{"formula": "RbIrPoO6", "sg": "P312", "case": "(11-20) surface, 5.5 Å film", "xc": "HSE06 hybrid DFT", "remark": "doubtful: the cell may not be fully relaxed", "largest spin moment on one atom [μB]": 0.636}
{"formula": "RbCdSbBr3Cl3", "sg": "P1", "xc": "optPBE-vdW", "remark": "doubtful: it relaxed to a cell whose proportions differ from the given one's by over 8%", "hole mass (harmonic mean over directions) [m_e]": 2.384, "energy of mixing from RbCdSbCl6 and RbCdSbBr6 in the P312 structure [meV/atom]": -2.132}